Computed values

| crystal | case | theory | remark | result |
|---|---|---|---|---|
| InGaZnO4 in the amorphous state | In atom (bonded to 5 O; to 6 O without the defect; 2.22 Å from the defect) at an O vacancy (charge 0; the missing O was bonded to 3 In and 1 Ga; nearest metals Ga at 1.4 Å, In at 1.9 Å, In at 2.2 Å, In at 2.6 Å and Ga at 3.4 Å) | r2SCAN | such values missed their lab check, which had only other elements; a learned potential made the glass | C_Q(¹¹⁵In) -77 MHz; asymmetry parameter η of the electric field gradient tensor 0.70 |
| adsorbate-free TiN(100) | ordered monolayer of the alkyne C10H18 (R-C≡CH → RCC* + ½ H2, R = octyl), molecular coverage 3.2 nm⁻², 2 per periodic cell | BEEF-vdW on rev-vdW-DF2 geometries | this kind of calculation missed its lab check; such changes were mostly too negative | work-function modification Δϕ due to the coating 0.90 eV |
| an O vacancy in amorphous Ga-Zn oxide (Ga:Zn = 5:1) | 174-atom sample no. 3 | DD-PBE0 | a learned potential made the glass; not checked against measurements; corrected for the glass's own relaxation | minimax barrier for long-range diffusion starting at the lowest-energy site, charge state +2 1.65 eV |
| amorphous MoO3 with an OH density of 4.1 nm⁻², as a model of native Mo oxide | reaction O-H* + MoCl5 → O-MoCl4* + HCl at a full inhibitor layer of aniline (bound by aniline + OH* → C6H6N* + H2O; 2.7 per nm²), less one molecule per cell,, slab cell with a surface area of 1.46 nm² | optB88-vdW//r²SCAN+rVV10 | not checked against measurements; one patch of a glass that a learned potential made; the separated products may be too high | ΔE_rxn (separated reactants → separated products) -0.71 eV |
| aq. reaction producing CH3COOH + Si(GeH3)(SiH3)2(OSiH2OH) from CH3C(O)OOH + Si(GeH3)(SiH3)2(SiH2OH) | undissociated solutes at 1 mol L⁻¹ in pure water, no explicit solvent molecules | PBE0-D3(BJ)/SMD//B3LYP-D4 | checked against only a few measurements | ΔrG(25 °C) -472.5 kJ/mol |
| AlCl3 adsorbed on the clean α-Al2O3(0001) surface | molecularly adsorbed at 0.73 per nm² | rev-vdW-DF2//r²SCAN+rVV10 | not checked against measurements; counts from the monomer, though the vapour can be largely dimers | adsorbate binding energy Eb (more negative = stronger binding) -5.29 eV |
| AlBrI2 adsorbed on Al-terminated γ-TiAl(110) | - | rev-vdW-DF2 | some starts fell apart, so it may be short-lived | change in zero-point vibrational energy (ZPVE) upon adsorption 0 eV; net Bader charge of the adsorbate -1.25 e; ΔΦ_ads at an area of 1.37 nm² per adsorbate 0.43 eV; harmonic ν_max of the adsorbate 282 cm^-1 |
| pyrite-type osmium(IV) oxide | structure optimized with r2SCAN | r²SCAN with spin–orbit coupling | - | G/A (ballistic) across (001) 0.302 ×10¹⁵ S/m²; G/A (ballistic) across (110) 0.317 ×10¹⁵ S/m²; G/A (ballistic) across (111) 0.314 ×10¹⁵ S/m² |
| step in which adsorbed Al(C2H5)2 and adsorbed TiBr4 react to give adsorbed Al(C2H5)2Br and adsorbed TiBr3 on Al-terminated Al3Ti(110) | - | harmonic transition-state theory on RPBE//rev-vdW-DF2 | the program warned about an electronic state; a reactant or product has no intact minimum | log10 of the forward rate constant in s⁻¹ at 200 °C, per site at unit coverages 7.0; log10 of the forward rate constant in s⁻¹ at 300 °C, per site at unit coverages 7.9; log10 of the forward rate constant in s⁻¹ at 400 °C, per site at unit coverages 8.5 |
| a shorted capacitor of polar (Pca21) Hf0.5Zr0.5O2 (001) between W(110) electrodes | 8 cation planes thick, ordered alloy, bcc W strained to fit the film, abrupt single-domain model, polarization counted from cubic fluorite, with La in place of all the outermost cations and 1/2 O removed for each outermost cation at its top interface, polarized away from the top interface, planes counted from the interface that the polarization points away from | r²SCAN+rVV10 | not checked against measurements | average cation charge from Bader analysis in cation layer 1 1.99 e; average cation charge from Bader analysis in cation layer 2 2.65 e; average cation charge from Bader analysis in cation layer 3 2.67 e; average cation charge from Bader analysis in cation layer 4 2.67 e; average cation charge from Bader analysis in cation layer 5 2.67 e; average cation charge from Bader analysis in cation layer 6 2.67 e |
| phosphorus interstitial in amorphous W2N | largest-void insertion with ionic relaxation, mean of the per-site values | r2SCAN | a learned potential made the glass | Bader charge of P at the saddle point of the lowest-barrier hop -0.60 e; volume of the Bader basin of P at the easiest hop's saddle 15.6 Å³; P magnetic moment at the saddle point of the easiest hop 0.0 Bohr magnetons; nearest-neighbour distance of P at the saddle point of the lowest-barrier hop 2.24 Å |
| polar orthorhombic (Pca21) HfO2 with Y on 6.25% of the cation sites and compensating vacancies on 1.56% of the O sites | (111) film at -3% biaxial strain, one quasi-random Hf30Y2O63 cell, single domain, axis 1 the long one and 3 along the polarization as counted from fluorite | PBEsol | not checked against measurements | piezoelectric tensor component e33 -1.89 C/m2; piezoelectric tensor component e31 -0.73 C/m2; piezoelectric tensor component e32 -1.55 C/m2; piezoelectric tensor component e15 -0.03 C/m2; piezoelectric tensor component e24 0.82 C/m2 |